{"compound": "Cr₄CoRh", "space_group": "Pmma, no. 51", "system": "superlattice with a 2 + 2 repeat", "method": "PBEsol", "electronic DOS in a window of about ±0.4 eV centered on the Fermi energy [states/eV per atom]": 0.990, "spin polarisation in the vicinity of the Fermi level [%]": 0.25, "maximum spin magnetic moment on a single atom [μ_B]": 0.292}
{"compound": "K2ScInO4", "space_group": "P-6m2", "system": "2 + 2 superlattice", "method": "LDA", "direction-averaged hole mass mh (harmonic mean) [m₀]": 1.219}
{"compound": "ordered Ta₀.₅Nb₀.₅Pd", "space_group": "Pmma, no. 51", "system": "superlattice with a 1 + 1 repeat", "method": "PBEsol", "K0 [GPa]": 217}
{"compound": "SrH₂S₂", "system": "2D sheet, 2L, θ = 180°, H atop H", "method": "LDA", "conduction band minimum below the vacuum level [eV]": 1.87}
{"compound": "C11b molybdenum digermanide", "method": "PBEsol+DMFT", "largest long-lived d-shell local moment in the paramagnetic state [μ_B]": 0.000, "maximum equal-time d-shell moment [μ_B]": 1.711, "quasiparticle mass enhancement factor m*/mb": 1.069}
{"compound": "Rh₂PtTi₂Al₂", "space_group": "P2₁/m, no. 11", "system": "superlattice with a 2 + 2 repeat", "method": "HISS+SOC", "electron effective mass m* [m₀]": 2.18}
{"compound": "InB₂", "space_group": "P6/mmm, no. 191", "method": "LDA", "volume per atom [A^3/atom]": 11.3}
{"compound": "indium(I) sulfide", "space_group": "Cmcm, no. 63", "method": "MS-PBEl", "remark": "doubtful: it includes the strain energy of another functional's geometry", "formation energy [eV/atom]": -0.22}